Computed values

1. trigonal Hf₂TaNb₃C₆ (No. 164), neutral Hf vacancy, supercell size: 36 atoms, reference: pure elements: HSE06 (remark: doubtful: it includes the strain energy of another functional's geometry) ΔE_f 6.95 eV
2. hexagonal Hf₃In (No. 194): PBEsol atomic volume 21.0 Å^3/atom
3. Pd5Ag2Te (I4mm), neutral Te vacancy, 32-atom cell: HSE06 density of states within about 0.4 eV of the Fermi energy 0.347 states/eV per atom
4. rhombohedral Ga₂Al₃P₂Sb₃ (No. 160), neutral P vacancy (site 2 of 2), 40 atoms/cell: r2SCAN (remark: doubtful: the moment doesn't fit the electron count, so bands are partly filled on this k-mesh) calculated energy of the lowest unoccupied state relative to the highest occupied state 0.000 eV
5. BiSO3F (P21/m): LDA (remark: doubtful: it includes the strain energy of another functional's geometry) E_form -1.71 eV per atom
6. orthorhombic ZrNb₂Co₄Ge₄ (No. 71): PBEsol E_form -0.55 eV per atom
7. monoclinic RbTlS (110) (No. 12), 16.8 Å thick film: LDA VBM depth below vacuum 3.68 eV
8. tetragonal MgSc₂Hf (No. 123): r2SCAN density of states within about 0.2 eV of the Fermi energy 0.917 states/eV per atom, mean magnitude of the group velocity on the Fermi surface 2.472 10⁵ m/s
9. ZrRuSb (F-43m), (110) surface, 15.5 Å film: r2SCAN mean NN distance 2.653 angstrom, distance between the top and bottom atomic planes of the slab 13.41 angstrom, shortest nearest-neighbor distance 2.528 angstrom
10. orthorhombic Sr₂Au₅Al₅ (No. 47), Ga-for-Al substitution (next to 3 Al and 5 Au), sublattice concentration 1/10: r2SCAN energy of substitution 0.23 eV
11. Cr3Si-type Nb₃Si, Ni-for-Nb substitution, sublattice concentration 1/24: SCAN+rVV10 density of states within about 0.4 eV of the Fermi energy 0.839 states/eV per atom
12. monoclinic MgYRh₂Si₂ (No. 12): HSE06 density of states within about 0.4 eV of the Fermi energy 0.339 states/eV per atom
13. monoclinic RbTiSe₂ (001) (No. 15), 8.3 Å thick film: PBEsol+DMFT largest local d moment surviving at long times in the paramagnet 1.097 μB, largest instantaneous d-shell magnetic moment 1.693 μB
14. TaIr (P4/mmm): r2SCAN density of states within about 0.2 eV of the Fermi energy 0.701 states/eV per atom, mean magnitude of the group velocity on the Fermi surface 6.607 10⁵ m/s
15. monoclinic Sn₂PtS₆ (No. 12), 2D form, 2-layer slab: HSE12s calculated VBM–CBM gap 2.42 eV
16. Sr4Pd8BiSb3 (Fmm2): r2SCAN average distance from Sb to its 6 nearest neighbors 2.723 angstrom
17. tetragonal Ba₂AuGa₃Ge₄ (No. 115), neutral Ga vacancy (4-fold site), supercell size: 30 atoms, reference: pure elements: r2SCAN+SOC (remark: doubtful: it includes the strain energy of another functional's geometry) ΔE_f 0.04 eV
18. tetragonal Ba₄LaO₅ (100) (No. 79), 8.5 Å thick film: HSE06 (remark: doubtful: it includes the strain energy of another functional's geometry) surface energy σ 0.32 J/m^2
19. tetragonal LaGa₆Al (No. 123), neutral interstitial H atom, 32 atoms/cell: HISS density of states within about 0.4 eV of the Fermi energy 0.271 states/eV per atom
20. MgZnIn (P-6m2), (11-20) surface, 13.9 Å film: PET-OMat-S (machine-learned potential) surface energy σ 0.50 J/m^2
21. Heusler LiRhGa₂, neutral Li vacancy, 64 atoms/cell: LDA density of states within about 0.4 eV of the Fermi energy 0.385 states/eV per atom
22. perovskite SrHfS₃ (100), 3.5 Å thick film: HISS+SOC VBM depth below vacuum 6.01 eV
23. trigonal Ti₃TaGa₂C₂ (No. 156), Cl-for-C substitution (next to 6 Ti), sublattice concentration 1/8: PBEsol (remark: doubtful) energy of substitution 1.32 eV
24. monoclinic SbGaSe₂Te (No. 6), 2D form, 1 ML: HSE06+D3 mean NN distance 2.607 angstrom, separation of the outermost nuclei along the surface normal 7.325 angstrom, unit-cell edge length a 3.914 angstrom, lattice constant b 7.006 angstrom